{"compound": "adsorbate-free CoSi₂(111) cut to expose an intact Si-Co-Si sandwich layer", "system": "C atom (bonded to H and 2 C; one of 5 alike) of intact adsorbed aniline, adsorption density 0.91 nm⁻²", "method": "RPBE ΔSCF on r²SCAN+rVV10 geometries", "remark": "its lab check passed, but had no case like this", "binding energy of the C 1s photoemission line (zero at the Fermi level, calibrated using one measured line) [eV]": 284.43}
{"compound": "bare Si(100), with buckled dimers (p(2×2))", "system": "C atom (bonded to 2 C and N) of intact adsorbed aniline, coverage 0.85 per nm²", "method": "r²SCAN ΔSCF on r²SCAN+rVV10 geometries", "remark": "less sure, as electrons probably drifted into a level that the hole pulls down", "C 1s XPS binding energy referred to the vacuum level of the surface before adsorption and calibrated to a single measured peak [eV]": 290.85}
{"compound": "dehydrated amorphous SiO₂ surface exposing strained silicon atoms and bearing 1.4 free OH groups per square nanometer", "system": "C atom (in C4H12NSi; bonded to 3 H and C; one of 2 alike) of reacted SiH2(NEt2)2 (split into C4H12NSi (on O) and C4H10N (on Si)), adsorption density 0.69 nm⁻²", "method": "r²SCAN ΔSCF on r²SCAN+rVV10 geometries", "remark": "its lab check passed, but had no case like this; one small patch, and a learned potential made the glass; the surface is metastable, as it has a lower form; other products may be lower", "C 1s XPS binding energy referred to the vacuum level of the surface before adsorption and calibrated to a single measured peak [eV]": 290.49}
{"compound": "clean (0001) surface of β-Si₃N₄", "system": "C atom (bonded to H and 2 C) of intact adsorbed aniline, adsorption density 0.67 nm⁻²", "method": "PBEsol ΔSCF on r²SCAN+rVV10 geometries", "remark": "its lab check passed, but had no case like this; the surface is metastable, as it has a lower form", "C 1s XPS binding energy referred to the vacuum level of the surface before adsorption and calibrated to a single measured peak [eV]": 290.62}
{"compound": "clean amorphous InGaZnO₄", "system": "C atom (bonded to 3 H and O) of intact adsorbed MeOH, adsorption density 0.86 nm⁻²", "method": "HSE06 ΔSCF on r²SCAN+rVV10 geometries", "remark": "its lab check passed, but had no case like this; one small patch, and a learned potential made the glass", "C 1s XPS binding energy referred to the vacuum level of the surface before adsorption and calibrated to a single measured peak [eV]": 292.80}
{"compound": "clean α-Al₂O₃(0001)", "system": "C atom (bonded to 3 H and N; one of 2 alike) of intact adsorbed SiMe3(NMe2), adsorption density 0.73 nm⁻²", "method": "HSE06 ΔSCF on r²SCAN+rVV10 geometries", "remark": "its lab check passed, but had no case like this", "C 1s XPS binding energy referred to the vacuum level of the surface before adsorption and calibrated to a single measured peak [eV]": 291.08}
{"compound": "clean Mo(110) surface", "system": "C atom (bonded to 2 H and C, and to 2 Mo of the surface) of intact adsorbed C2H4, adsorption density 0.89 nm⁻²", "method": "PBEsol ΔSCF on r²SCAN+rVV10 geometries", "remark": "at best metastable, as a reacted form is lower", "binding energy of the C 1s photoemission line (zero at the Fermi level, calibrated using one measured line) [eV]": 284.09}
{"compound": "clean Ir(111) surface", "system": "C atom (bonded to H and 2 C, and to 2 Ir of the surface) of intact adsorbed RuCp2, adsorption density 0.98 nm⁻²", "method": "RPBE ΔSCF on r²SCAN+rVV10 geometries", "remark": "its lab check passed, but had no case like this; partly dissociated, with a bond stretched by over 18%; at best metastable, as a reacted form is lower", "binding energy of the C 1s photoemission line (zero at the Fermi level, calibrated using one measured line) [eV]": 284.48}
{"compound": "gaseous (1,5-cyclooctadiene)dimethylplatinum (PtMe2(cod))", "system": "C atom (bonded to H, 2 C and Pt; one of 4 alike), free gas-phase molecule", "method": "PBEsol ΔSCF on r²SCAN+rVV10 geometries", "remark": "its lab check passed, but lacked some of these elements", "C 1s XPS binding energy on the vacuum scale with single-line experimental calibration [eV]": 290.25, "ΔBE(C 1s) vs. gas-phase CH₄ (reference C bonded to 4 H) [eV]": -0.59}
{"compound": "clean W(110) surface", "system": "C atom (bonded to 3 H and C; C-C 1.50 Å) of intact adsorbed acetone, adsorption density 0.88 nm⁻²", "method": "PBEsol ΔSCF on r²SCAN+rVV10 geometries", "remark": "its lab check passed, but had no case like this", "binding energy of the C 1s photoemission line (zero at the Fermi level, calibrated using one measured line) [eV]": 284.59}
{"compound": "gaseous bis(ethylcyclopentadienyl)ruthenium (Ru(EtCp)2)", "system": "C atom (bonded to 3 H and C; one of 2 alike), free gas-phase molecule", "method": "r²SCAN ΔSCF on r²SCAN+rVV10 geometries", "remark": "its lab check passed, but lacked some of these elements", "C 1s XPS binding energy on the vacuum scale with single-line experimental calibration [eV]": 290.26, "ΔBE(C 1s) vs. gas-phase CH₄ (reference C bonded to 4 H) [eV]": -0.58, "initial-state component of the C 1s binding energy shift with respect to C coordinated by 4 H atoms in gaseous CH₄ [eV]": 0.23, "final-state contribution to the C 1s core-level shift relative to C bonded to 4 H in gas-phase CH₄ [eV]": -0.81}
{"compound": "hydroxyl-covered monoclinic HfO₂(1̄11) with OH densities of 2.3 nm⁻² (terminal) and 2.3 nm⁻² (bridging)", "system": "C atom (in C6H17HfN2; bonded to 2 H, N and C; one of 2 alike) of the adsorbed product of the step O-Hf(NEtMe)3* → O-HfH(NEtMe)2* + MeN=CHMe (earlier: Hf(NEtMe)4 binds at O-H and loses NEtMe as HNEtMe), adsorption density 0.76 nm⁻²", "method": "HSE06 ΔSCF on r²SCAN+rVV10 geometries", "remark": "its lab check passed, but had no case like this; the product may have lower forms", "C 1s XPS binding energy referred to the vacuum level of the surface before adsorption and calibrated to a single measured peak [eV]": 290.70}
{"compound": "clean RuAl(110) slab", "system": "C atom (bonded to O and Mo, and to 2 Ru of the surface) of intact adsorbed Mo(CO)6, adsorption density 1.00 nm⁻²", "method": "PBEsol ΔSCF on r²SCAN+rVV10 geometries", "remark": "its lab check passed, but had no case like this; at best metastable, as a reacted form is lower", "binding energy of the C 1s photoemission line (zero at the Fermi level, calibrated using one measured line) [eV]": 285.62}
{"compound": "clean Ru(0001) surface", "system": "C atom (bonded to 3 H and C) of intact adsorbed Si(nPr)Cl3, adsorption density 0.99 nm⁻²", "method": "PBEsol ΔSCF on r²SCAN+rVV10 geometries", "remark": "its lab check passed, but had no case like this; at best metastable, as a reacted form is lower", "binding energy of the C 1s photoemission line (zero at the Fermi level, calibrated using one measured line) [eV]": 284.39}
{"compound": "TaN(100) (cubic, clean, distorted)", "system": "C atom (bonded to 3 H and N; one of 6 alike) of intact adsorbed HfCp(NMe2)3, adsorption density 0.65 nm⁻²", "method": "RPBE ΔSCF on r²SCAN+rVV10 geometries", "remark": "its lab check passed, but had no case like this; the thin slab distorts; the surface is metastable, as it has a lower form; the slab is probably too thin, so it may be 0.4 eV off; a bond of the surface opens", "binding energy of the C 1s photoemission line (zero at the Fermi level, calibrated using one measured line) [eV]": 286.08}
{"compound": "clean Cu(111) surface", "system": "C atom (bonded to H, O and 2 C) of intact adsorbed iPrOH, adsorption density 1.14 nm⁻²", "method": "r²SCAN ΔSCF on r²SCAN+rVV10 geometries", "binding energy of the C 1s photoemission line (zero at the Fermi level, calibrated using one measured line) [eV]": 286.44}